{"formula": "Mg3AuBi", "sg": "P2_1/m", "xc": "DFT-r2SCAN", "resistivity times mean free path along worst axis [×10⁻¹⁶ Ω m²]": 28.0}
{"formula": "Mn2Pt3Zn", "sg": "P4/mmm", "xc": "DFT-r2SCAN", "resistivity times mean free path along worst axis [×10⁻¹⁶ Ω m²]": 36.8}
{"formula": "Ca3Zn4In2", "sg": "C2/m", "xc": "DFT-r2SCAN", "resistivity times mean free path along worst axis [×10⁻¹⁶ Ω m²]": 26.5}
{"formula": "ThMn4Al8", "sg": "I4/mmm", "xc": "DFT-r2SCAN", "resistivity times mean free path along worst axis [×10⁻¹⁶ Ω m²]": 28.1}
{"formula": "Y3RhPt", "sg": "P2_1/c", "xc": "DFT-r2SCAN", "resistivity times mean free path along worst axis [×10⁻¹⁶ Ω m²]": 31.8}
{"formula": "TaCu4Au5", "sg": "P4/mmm", "xc": "DFT-r2SCAN", "resistivity times mean free path along worst axis [×10⁻¹⁶ Ω m²]": 17.0}
{"formula": "Y5Sb2Te2", "sg": "Cmce", "xc": "r²SCAN+rVV10", "resistivity times mean free path along worst axis [×10⁻¹⁶ Ω m²]": 41.6, "spin polarisation of current [%]": -11}
{"formula": "LaNiRhGaSn", "sg": "P4/nmm", "xc": "DFT-r2SCAN", "resistivity times mean free path along worst axis [×10⁻¹⁶ Ω m²]": 21.5}
{"formula": "Na2AgMnBr6", "sg": "P1", "xc": "r²SCAN+U+rVV10", "resistivity times mean free path along worst axis [×10⁻¹⁶ Ω m²]": 146, "spin polarisation of current [%]": 100}
{"formula": "Hf3Ti3GaSb2", "sg": "P-62m", "xc": "DFT-r2SCAN", "resistivity times mean free path along worst axis [×10⁻¹⁶ Ω m²]": 88.8}
{"formula": "Ni3SiS4", "sg": "C2", "xc": "DFT-r2SCAN", "resistivity times mean free path along worst axis [×10⁻¹⁶ Ω m²]": 361}
{"formula": "ZrMnC", "sg": "P-62m", "xc": "DFT-r2SCAN", "resistivity times mean free path along worst axis [×10⁻¹⁶ Ω m²]": 42.8, "spin polarisation of current [%]": 4}
{"formula": "LaRhGe2", "sg": "Immm", "xc": "DFT-r2SCAN", "resistivity times mean free path along worst axis [×10⁻¹⁶ Ω m²]": 76.8}
{"formula": "Mg6IrGa2", "sg": "P-62m", "xc": "DFT-r2SCAN", "resistivity times mean free path along worst axis [×10⁻¹⁶ Ω m²]": 19.1}
{"formula": "LaCu2Al4Si", "sg": "P4/nmm", "xc": "DFT-r2SCAN", "resistivity times mean free path along worst axis [×10⁻¹⁶ Ω m²]": 41.6}
{"formula": "YMg7", "sg": "P-6m2", "xc": "DFT-r2SCAN", "resistivity times mean free path along worst axis [×10⁻¹⁶ Ω m²]": 16.5}
{"formula": "Ba2MgPd2", "sg": "C2/m", "xc": "DFT-r2SCAN", "resistivity times mean free path along worst axis [×10⁻¹⁶ Ω m²]": 37.2}
{"formula": "Sr6CuAg3", "sg": "P2_1/m", "xc": "DFT-r2SCAN", "resistivity times mean free path along worst axis [×10⁻¹⁶ Ω m²]": 37.7}
{"formula": "Ca5Pd2Ag", "sg": "I4/mcm", "xc": "DFT-r2SCAN", "resistivity times mean free path along worst axis [×10⁻¹⁶ Ω m²]": 24.3}
{"formula": "Co2Pd2Pt", "sg": "Immm", "xc": "DFT-r2SCAN", "resistivity times mean free path along worst axis [×10⁻¹⁶ Ω m²]": 12.2, "spin polarisation of current [%]": 32}
{"formula": "Mg3Pd", "sg": "P6_3/mmc", "xc": "DFT-r2SCAN", "resistivity times mean free path along worst axis [×10⁻¹⁶ Ω m²]": 10.2}
{"formula": "Y2MnIr3", "sg": "R-3m", "xc": "DFT-r2SCAN", "resistivity times mean free path along worst axis [×10⁻¹⁶ Ω m²]": 17.7, "spin polarisation of current [%]": 16}
{"formula": "Li5Hg4Pb", "sg": "P4/mmm", "xc": "DFT-r2SCAN", "resistivity times mean free path along worst axis [×10⁻¹⁶ Ω m²]": 18.0}
{"formula": "V12InAl3", "sg": "Pmmm", "xc": "DFT-r2SCAN", "resistivity times mean free path along worst axis [×10⁻¹⁶ Ω m²]": 25.4}
{"formula": "ZrNiAl3", "sg": "Pnma", "xc": "DFT-r2SCAN", "resistivity times mean free path along worst axis [×10⁻¹⁶ Ω m²]": 35.9}
{"formula": "Sc4TiPd5", "sg": "P4/mmm", "xc": "DFT-r2SCAN", "resistivity times mean free path along worst axis [×10⁻¹⁶ Ω m²]": 14.6, "spin polarisation of current [%]": -8}
{"formula": "Rh3Pd2Pt3", "sg": "C2/m", "xc": "DFT-r2SCAN", "resistivity times mean free path along worst axis [×10⁻¹⁶ Ω m²]": 7.06, "spin polarisation of current [%]": -2}
{"formula": "MnCoB3", "sg": "Cmcm", "xc": "DFT-r2SCAN", "resistivity times mean free path along worst axis [×10⁻¹⁶ Ω m²]": 25.9}
{"formula": "Y4ZnAl", "sg": "P4/mmm", "xc": "DFT-r2SCAN", "resistivity times mean free path along worst axis [×10⁻¹⁶ Ω m²]": 66.1}
{"formula": "Au6Zn8Ga", "sg": "R-3", "xc": "DFT-r2SCAN", "resistivity times mean free path along worst axis [×10⁻¹⁶ Ω m²]": 15.4}
{"formula": "Sr2Pd3CuSi2", "sg": "P3m1", "xc": "DFT-r2SCAN", "resistivity times mean free path along worst axis [×10⁻¹⁶ Ω m²]": 137}
{"formula": "RhPt2Al4", "sg": "R-3m", "xc": "DFT-r2SCAN", "resistivity times mean free path along worst axis [×10⁻¹⁶ Ω m²]": 42.6}